Simulation summary

MgIrGe (space group P4/nmm), (001) face, 12.3 Å film by DFT (r2SCAN) → density of states within about 0.2 eV of the Fermi level 0.419 states/eV per atom
Nb₂WMo₈ (space group C2/m), (110) face, 9.3 Å film by hybrid DFT (HSE06) → density of states within about 0.2 eV of the Fermi level 0.616 states/eV per atom
Sc₂RuNi (space group P4/mmm), (110) face, 6.7 Å film by BEEF-vdW → density of states within about 0.2 eV of the Fermi level 0.900 states/eV per atom
La3PtCu (space group C2/m), (010) surface, 8.1 Å film by SG4 → density of states within about 0.2 eV of the Fermi level 1.067 states/eV per atom
cubic Zr₂C, (001) face, 7.0 Å film by DFT (r2SCAN) → density of states within about 0.2 eV of the Fermi level 0.661 states/eV per atom
ZrV2Ru3 (space group P4/mmm) by hybrid DFT (HSE06) → density of states within about 0.2 eV of the Fermi level 0.410 states/eV per atom
V₄AgGaC₂ (space group P-6m2) by r2SCAN+D3(BJ)-ATM → density of states within about 0.2 eV of the Fermi level 0.527 states/eV per atom
ScZr₂Co, thin (100)-oriented layer, about 9 Å thick (on the ordered crystal's own axes), with Fe for the outermost Co by hybrid DFT (HSE06) → density of states within about 0.2 eV of the Fermi level 0.554 states/eV per atom, spin polarisation near the Fermi level -11.00 %, largest spin moment on one atom 2.516 μB
ScNbP (space group Pnma), (110) surface, 9.4 Å film by DFT (r2SCAN) → density of states within about 0.2 eV of the Fermi level 0.610 states/eV per atom
Sc₂HfIn₃ (space group P4/mmm) by rev-vdW-DF2 → density of states within about 0.2 eV of the Fermi level 0.973 states/eV per atom
HfCu2 (space group P6/mmm), (10-11) surface, 6.7 Å film by DFT (PBEsol) → density of states within about 0.2 eV of the Fermi level 0.761 states/eV per atom
SrMg2Cu2Sn2 (space group R-3m), (10-11) surface, 11.5 Å film by hybrid DFT (HSE06) → density of states within about 0.2 eV of the Fermi level 0.276 states/eV per atom